With r²SCAN, we obtain for K$_{2}$Mg$_{5}$Sn$_{3}$ [#139] a volume-specific absorption cross-section σ$_{abs}$/V of a small sphere in H₂O (400–700 nm) of 8.0 μm²/μm³ and a volume-specific absorption cross-section σ$_{abs}$/V of a small sphere in H₂O (700–1350 nm) of 1.8 μm²/μm³.

Calculations on SrCa2Ir [Cmcm] with r²SCAN yield a volume-specific absorption cross-section σ$_{abs}$/V of a small sphere in H₂O (400–700 nm) of 26 μm²/μm³ and a volume-specific absorption cross-section σ$_{abs}$/V of a small sphere in H₂O (700–1350 nm) of 7.6 μm²/μm³.

With r²SCAN, we obtain for Sc$_{2}$Cu$_{6}$Al [#164] a volume-specific absorption cross-section σ$_{abs}$/V of a small sphere in H₂O (400–700 nm) of 25 μm²/μm³ and a volume-specific absorption cross-section σ$_{abs}$/V of a small sphere in H₂O (700–1350 nm) of 3.2 μm²/μm³.

Calculations on Zr6Si2P [P-62m] with r²SCAN yield a volume-specific absorption cross-section σ$_{abs}$/V of a small sphere in H₂O (400–700 nm) of 16 μm²/μm³ and a volume-specific absorption cross-section σ$_{abs}$/V of a small sphere in H₂O (700–1350 nm) of 3.7 μm²/μm³.